| formula | symmetry | system | lab value | method | formation energy [eV/atom] |
|---|---|---|---|---|---|
| CaCuSi | P-6m2, no. 187 | - | - | r2SCAN meta-GGA | -0.42 |
| Zn3SbBr3 | Pmm2, no. 25 | - | - | r²SCAN+rVV10 | -0.62 |
| beta-BiAsO4 | - | - | BiAsO4 (phase not stated): formation enthalpy = -795.21 kJ/mol (298.15 K) | vdW-DF-cx | -1.41 |
| L21 ThAu2In | - | - | - | r2SCAN meta-GGA | -0.70 |
| ThSnSe | I4/mmm, no. 139 | - | - | DFT (PBEsol) | -1.26 |
| Bi2TeCl | R-3m, no. 166 | - | - | r²SCAN+rVV10 | -0.52 |
| HfSn2SeS5 | P3m1, no. 156 | - | - | r²SCAN+rVV10 | -0.91 |
| BaMgIn3 | I-4m2, no. 119 | - | - | r²SCAN+rVV10 | -0.50 |
| Li2TlSn | Fm-3m, no. 225 | - | - | r2SCAN meta-GGA | -0.29 |
| BaRuHgGe | P4/nmm | - | - | DFT (PBEsol) | -0.42 |
| CsCo2TaSe6 | C2 | no spin | - | r2SCAN meta-GGA | -0.74 |
| LaAu3In3Sn | Pmm2 | - | - | r2SCAN meta-GGA | -0.52 |
| CsTaWN4 | P31c, no. 159 | - | - | r2SCAN meta-GGA | -0.88 |
| (NO)(ClF2) | P21/m, no. 11 | - | - | HSE06+D3 | -0.41 |
| LiAgPdCl6 | P312, no. 149 | - | - | r2SCAN meta-GGA | -0.87 |
| Hf3InC2 MAX phase | - | - | - | r²SCAN+rVV10 | -0.96 |